DFT results

Q: What does rVV10 give for a neutral Cl vacancy in β-MgCl2 in P-3m1 (under +1% of biaxial strain in the (0001) plane, 72-atom cell)?
A: The mean outward NN displacement Δr around the defect is -0.040 Å and the maximum atomic displacement in the host lattice is 0.062 Å.